DFT results

With r²SCAN, we obtain for Al on Si's site next to interstitial H in 3C-SiC (F-43m) (3C polytype, charge 0, Cs symmetry) a H-C bond distance at the defect site of 1.105 Å, an Al-H bond distance at the defect site of 1.685 Å and a net integrated spin magnetization of 0 Bohr magnetons.